Calculated properties

crystal & space group & functional & density [g/cm³] & mean distance to the nearest neighbour [Å] & mean distance from the Ag site to its first shell of neighbours [Å] \\
\hline
Ca$_2$MgAg$_4$Al$_3$ & P$\bar{4}$m2, no. 115 & DFT-r2SCAN & 4.803 & 2.752 & 2.644 \\